Calculated properties

the reaction Si3H8* → SiH3SiH2SiH2* + H* on Si-terminated CoSi2(111) precovered with 4.0 (Cp) per nm², 1.49 nm² cell
functional: harmonic transition-state theory on r2SCAN+rVV10//rev-vdW-DF2
remark: the same calculation in rev-vdW-DF2 missed its lab check on clean surfaces' barriers; the layer has a lower arrangement that the search missed
log10 k$_{fwd}$ (s⁻¹) at 200 °C: -1.3
log10 k$_{fwd}$ (s⁻¹) at 300 °C: 1.0
log10 k$_{fwd}$ (s⁻¹) at 400 °C: 2.6
log10 of the unblocked reaction probability per gas-surface encounter at 300 °C (no blocking by the layer): -10.0

reaction Ru(cyclo[C(C(CH3)2)CHCHC(CH3)CHCH])* → Ru* + cyclo[C(C(CH3)2)CHCHC(CH3)CHCH]* on Ru(0001)
functional: harmonic transition-state theory on optB88-vdW//rev-vdW-DF2
remark: the same calculation in rev-vdW-DF2 missed its lab check on barriers; an adsorbate's ring lies on the surface, and has nearly left its metal; the barrier may be too low, as DFT didn't follow the whole path
log10 k$_{fwd}$ (s⁻¹) at 200 °C: 7.7
log10 k$_{fwd}$ (s⁻¹) at 300 °C: 8.4
log10 k$_{fwd}$ (s⁻¹) at 400 °C: 8.9

the reaction CH3OH* → CH3O* + H* on Mo(110) precovered with 2.3 acac per nm², 1.75 nm² cell, acac: acetylacetonate
functional: harmonic transition-state theory on RPBE//rev-vdW-DF2
remark: the layer has a lower arrangement that the search missed; the barrier may be too high, as the path starts above the reactants' lowest state
log10 k$_{fwd}$ (s⁻¹) at 200 °C: 9.2
log10 k$_{fwd}$ (s⁻¹) at 300 °C: 9.9
log10 k$_{fwd}$ (s⁻¹) at 400 °C: 10.5
log10 of the reverse rate constant in s⁻¹ at 300 °C, per site at unit coverages: 0.2

CF$_{3}$C(O)$_{2}$CHC(CF$_{3}$)O* + O* → CF$_{3}$C(O)$_{2}$CC(CF$_{3}$)O* + OH* step on the (100) surface of Ir
functional: harmonic transition-state theory on optB88-vdW//rev-vdW-DF2
remark: the same calculation in rev-vdW-DF2 missed its lab check on barriers
200 °C forward rate constant per site at unit coverages, log10(k/s⁻¹): 2.9
300 °C forward rate constant per site at unit coverages, log10(k/s⁻¹): 4.7
400 °C forward rate constant per site at unit coverages, log10(k/s⁻¹): 6.0
log10 of the reverse rate constant in s⁻¹ at 300 °C, per site at unit coverages: 3.2

reaction Ni(Me-amd)2* → Ni(Me-amd)* + Me-amd* on Al/Ni-terminated NiAl(110) precovered with 4.9 CN per nm², 1.64 nm² cell, Me-amd: N,N'-dimethylacetamidinate
functional: harmonic transition-state theory on optB88-vdW//rev-vdW-DF2
remark: the same calculation in rev-vdW-DF2 missed its lab check on clean surfaces' barriers; the saddle has no imaginary mode on a rigid slab; the barrier may be too low, as DFT didn't follow the whole path
log10 k$_{fwd}$ (s⁻¹) at 200 °C: 5.8
log10 k$_{fwd}$ (s⁻¹) at 300 °C: 7.1
log10 k$_{fwd}$ (s⁻¹) at 400 °C: 7.9
log10 of the unblocked reaction probability per gas-surface encounter at 300 °C (no blocking by the layer): 0.0

elementary step Hf(NH$_{3}$)F$_{2}$* → HfF$_{2}$* + NH$_{3}$* on HfN(100) with mixed Hf/N termination
functional: harmonic transition-state theory on optB88-vdW//rev-vdW-DF2
remark: the same calculation in rev-vdW-DF2 missed its lab check on barriers
log10 k$_{fwd}$ (s⁻¹) at 200 °C: 3.3
log10 k$_{fwd}$ (s⁻¹) at 300 °C: 5.0
log10 k$_{fwd}$ (s⁻¹) at 400 °C: 6.2
log10 of the reverse rate constant in s⁻¹ at 300 °C, per site at unit coverages: 5.7

PF(a) → F(a) + P(a) dissociation step on the Si-terminated Mo$_{5}$Si$_{3}$(110) facet
functional: harmonic transition-state theory on r2SCAN+rVV10//rev-vdW-DF2
remark: the same calculation in rev-vdW-DF2 missed its lab check on barriers
log10 k$_{fwd}$ (s⁻¹) at 200 °C: 9.9
log10 k$_{fwd}$ (s⁻¹) at 300 °C: 10.3
log10 k$_{fwd}$ (s⁻¹) at 400 °C: 10.6
log10 of the reverse rate constant in s⁻¹ at 300 °C, per site at unit coverages: -0.3

MoCl$_{4}$* + Si* ⟶ MoCl$_{3}$* + SiCl* on the mixed Mo-Si termination of tetragonal MoSi$_{2}$(110)
functional: harmonic transition-state theory on optB88-vdW//rev-vdW-DF2
remark: the same calculation in rev-vdW-DF2 missed its lab check on barriers
200 °C forward rate constant per site at unit coverages, log10(k/s⁻¹): 1.3
300 °C forward rate constant per site at unit coverages, log10(k/s⁻¹): 3.4
400 °C forward rate constant per site at unit coverages, log10(k/s⁻¹): 4.9
log10 of the reverse rate constant in s⁻¹ at 300 °C, per site at unit coverages: 9.0

silicon-assisted abstraction RhCl(PF3)2* + Si* → Rh(PF3)2* + SiCl* on Rh(211) precovered with 4.5 Si per nm², 1.78 nm² cell
functional: harmonic transition-state theory on r2SCAN+rVV10//rev-vdW-DF2
remark: the same calculation in rev-vdW-DF2 missed its lab check on clean surfaces' barriers; a bond is so stretched that an adsorbate may be little more than its pieces; it may split as it lands; the slab's lower magnetic state isn't used; may be too fast, as any rise to the separated fragments isn't counted
200 °C forward rate constant per site at unit coverages, log10(k/s⁻¹): 2.2
300 °C forward rate constant per site at unit coverages, log10(k/s⁻¹): 4.1
400 °C forward rate constant per site at unit coverages, log10(k/s⁻¹): 5.4

AlHI$_{2}$(ads) → AlHI(ads) + I(ads) on Al-terminated D023-ZrAl$_{3}$(110)
functional: harmonic transition-state theory on r2SCAN+rVV10//rev-vdW-DF2
remark: the same calculation in rev-vdW-DF2 missed its lab check on barriers
log10 k$_{fwd}$ (s⁻¹) at 200 °C: 10.4
log10 k$_{fwd}$ (s⁻¹) at 300 °C: 10.7
log10 k$_{fwd}$ (s⁻¹) at 400 °C: 10.9
log10 of the reverse rate constant in s⁻¹ at 300 °C, per site at unit coverages: 11.8
log10 of the reactive uptake coefficient per gas-surface collision at T = 300 °C: 0.0

SiHCl$_{3}$* → SiCl$_{3}$* + H* on Si-terminated C54-TiSi$_{2}$(111) with preadsorbed CH$_{3}$ at 8.8 nm⁻², supercell area of 1.36 nm²
functional: harmonic transition-state theory on optB88-vdW//rev-vdW-DF2
remark: the same calculation in rev-vdW-DF2 missed its lab check on clean surfaces' barriers; the surface itself rearranges; the barrier may be too high, as the path starts above the reactants' lowest state; the layer rearranges into a higher form than its reference, and a lower one may exist; may include a further rebuilding of the surface; a lower path, on which other bonds change too, may exist; the barrier may be too low, as DFT didn't follow the whole path; may be too fast, as any rise to the separated fragments isn't counted
log10 k$_{fwd}$ (s⁻¹) at 200 °C: -3.8
log10 k$_{fwd}$ (s⁻¹) at 300 °C: -0.9
log10 k$_{fwd}$ (s⁻¹) at 400 °C: 1.2

decomposition of RhCl(CO)$_{2}$* to RhCl(CO)* + CO* on the (110) face of RhAl terminated by both aluminum and rhodium and carrying 15.8 Al adatoms per square nanometer, supercell area of 1.01 nm²
functional: harmonic transition-state theory on RPBE//rev-vdW-DF2
remark: the surface itself rearranges; a bond is so stretched that an adsorbate may be little more than its pieces; an adsorbed state may be short-lived; it may split as it lands; the barrier may be far too high, as the path may not begin at the reactant's lowest pose; the saddle has no imaginary mode on a rigid slab; may be too fast, as any rise to the separated fragments isn't counted
log10 k$_{fwd}$ (s⁻¹) at 200 °C: 8.9
log10 k$_{fwd}$ (s⁻¹) at 300 °C: 9.5
log10 k$_{fwd}$ (s⁻¹) at 400 °C: 9.9

Pt(CH$_{3}$)$_{2}$(cod)* → Pt(CH$_{3}$)$_{2}$* + cod* step on the (111) facet of Pt, cod: 1,5-cyclooctadiene
functional: harmonic transition-state theory on rev-vdW-DF2
remark: this method missed its lab check on barriers; it probably has a faster way to split; no saddle, and the path may rise further
log10 k$_{fwd}$ (s⁻¹) at 200 °C: 10.9
log10 k$_{fwd}$ (s⁻¹) at 300 °C: 11.5
log10 k$_{fwd}$ (s⁻¹) at 400 °C: 12.0
log10 of the reverse rate constant in s⁻¹ at 300 °C, per site at unit coverages: 5.1
log10 of the reactive uptake coefficient per gas-surface collision at T = 300 °C: 0.0

reaction SiH3N(CH3)2* → N(CH3)2* + SiH3* on Ni/Si-terminated NiSi(111) precovered with 1.9 (EtCp) per nm², supercell area of 1.54 nm²
functional: harmonic transition-state theory on r2SCAN+rVV10//rev-vdW-DF2
remark: the same calculation in rev-vdW-DF2 missed its lab check on clean surfaces' barriers; may be too fast, as any rise to the separated fragments isn't counted
log10 k$_{fwd}$ (s⁻¹) at 200 °C: 9.6
log10 k$_{fwd}$ (s⁻¹) at 300 °C: 10.1
log10 k$_{fwd}$ (s⁻¹) at 400 °C: 10.4

reaction Ru(chd)(CO)3* → Ru(chd)(CO)2* + CO* on Ru/Si-terminated CsCl-type RuSi(110), chd: 1,3-cyclohexadiene
functional: harmonic transition-state theory on r2SCAN+rVV10//rev-vdW-DF2
remark: the same calculation in rev-vdW-DF2 missed its lab check on barriers
log10 k$_{fwd}$ (s⁻¹) at 200 °C: 9.8
log10 of the reverse rate constant in s⁻¹ at 300 °C, per site at unit coverages: -1.4
log10 of the reactive uptake coefficient per gas-surface collision at T = 300 °C: 0.0

the reaction W(CH2)(CH3)5* → W(CH3)5* + CH2* on W(110)
functional: harmonic transition-state theory on RPBE//rev-vdW-DF2
log10 k$_{fwd}$ (s⁻¹) at 200 °C: 12.3
log10 k$_{fwd}$ (s⁻¹) at 300 °C: 12.4
log10 k$_{fwd}$ (s⁻¹) at 400 °C: 12.5

reaction Me-amd* + HI* → HMe-amd* + I* on Cu(111), HMe-amd: N,N'-dimethylacetamidine, Me-amd: N,N'-dimethylacetamidinate
functional: harmonic transition-state theory on rev-vdW-DF2
remark: this method missed its lab check on barriers; no saddle, as the path falls straight to the products
200 °C forward rate constant per site at unit coverages, log10(k/s⁻¹): 12.5
300 °C forward rate constant per site at unit coverages, log10(k/s⁻¹): 12.5
400 °C forward rate constant per site at unit coverages, log10(k/s⁻¹): 12.5
log10 of the reverse rate constant in s⁻¹ at 300 °C, per site at unit coverages: 0.4

the reaction Cu(CF3C(O)CC(CF3)O)(hfac)* → Cu(hfac)* + CF3C(O)CC(CF3)O* on Al/Cu-terminated θ-CuAl2(101), hfac: hexafluoroacetylacetonate
functional: harmonic transition-state theory on rev-vdW-DF2
remark: this method missed its lab check on barriers; the surface itself rearranges
log10 k$_{fwd}$ (s⁻¹) at 200 °C: 9.6
log10 k$_{fwd}$ (s⁻¹) at 300 °C: 10.1
log10 k$_{fwd}$ (s⁻¹) at 400 °C: 10.5

the reaction SiH3SiHSiH3* → SiH3SiH* + SiH3* on Si-terminated HfSi(210) (axes b < c < a)
functional: harmonic transition-state theory on RPBE//rev-vdW-DF2
log10 k$_{fwd}$ (s⁻¹) at 200 °C: 6.4
log10 k$_{fwd}$ (s⁻¹) at 300 °C: 7.5
log10 k$_{fwd}$ (s⁻¹) at 400 °C: 8.2

the reaction Al(C2H5)2* + CuCl* → Al(C2H5)2Cl* + Cu* on Al/Cu-terminated η2-CuAl(001) (axes b < c < a)
functional: harmonic transition-state theory on r2SCAN+rVV10//rev-vdW-DF2
remark: the same calculation in rev-vdW-DF2 missed its lab check on barriers; the path's real top is probably higher; only an estimate, as no saddle converged
200 °C forward rate constant per site at unit coverages, log10(k/s⁻¹): 5.1
300 °C forward rate constant per site at unit coverages, log10(k/s⁻¹): 6.4
400 °C forward rate constant per site at unit coverages, log10(k/s⁻¹): 7.4
log10 of the reverse rate constant in s⁻¹ at 300 °C, per site at unit coverages: 7.8

reaction Al(CH3CH(CH2)CH3)(Cp)* → Al(Cp)* + CH3CH(CH2)CH3* on Al-terminated γ-TiAl(110)
functional: harmonic transition-state theory on rev-vdW-DF2
remark: this method missed its lab check on barriers; no saddle, as the path falls straight to the products
log10 k$_{fwd}$ (s⁻¹) at 200 °C: 10.6
log10 k$_{fwd}$ (s⁻¹) at 300 °C: 10.9
log10 k$_{fwd}$ (s⁻¹) at 400 °C: 11.1
log10 of the reverse rate constant in s⁻¹ at 300 °C, per site at unit coverages: 10.2

Cl loss from Si$_{2}$Cl$_{6}$* to give SiCl$_{2}$SiCl$_{3}$* and Cl* on the Si-terminated (10$\bar{1}$2) facet of TaSi$_{2}$ already carrying 6.5 Br adatoms per nm², supercell area of 1.53 nm²
functional: harmonic transition-state theory on optB88-vdW//rev-vdW-DF2
remark: the same calculation in rev-vdW-DF2 missed its lab check on clean surfaces' barriers; the barrier may be too high, as the path starts above the reactants' lowest state; the layer rearranges into a higher form than its reference, and a lower one may exist; DFT didn't follow the whole path; may be too fast, as any rise to the separated fragments isn't counted
log10 k$_{fwd}$ (s⁻¹) at 200 °C: -12.0
log10 k$_{fwd}$ (s⁻¹) at 300 °C: -7.8
log10 k$_{fwd}$ (s⁻¹) at 400 °C: -4.9
log10 of the unblocked reaction probability per gas-surface encounter at 300 °C (no blocking by the layer): -19.7

reaction AlCpCl2* → AlCpCl* + Cl* on Al-terminated Ni2Al3(10-11)
functional: harmonic transition-state theory on r2SCAN+rVV10//rev-vdW-DF2
remark: the same calculation in rev-vdW-DF2 missed its lab check on barriers
log10 k$_{fwd}$ (s⁻¹) at 200 °C: 7.6
log10 k$_{fwd}$ (s⁻¹) at 300 °C: 8.2
log10 k$_{fwd}$ (s⁻¹) at 400 °C: 8.6
log10 of the reverse rate constant in s⁻¹ at 300 °C, per site at unit coverages: 8.0
log10 of the reactive uptake coefficient per gas-surface collision at T = 300 °C: 0.0

reaction CO* → C* + O* on Al/Co-terminated CoAl(110) precovered with 6.6 O per nm², supercell area of 0.91 nm²
functional: harmonic transition-state theory on r2SCAN+rVV10//rev-vdW-DF2
remark: the same calculation in rev-vdW-DF2 missed its lab check on clean surfaces' barriers; the energy of spin polarization is rev-vdW-DF2's; the program warned about an electronic state; the slab's lower magnetic state isn't used
log10 k$_{fwd}$ (s⁻¹) at 200 °C: -5.1
log10 k$_{fwd}$ (s⁻¹) at 300 °C: -2.1
log10 k$_{fwd}$ (s⁻¹) at 400 °C: 0.0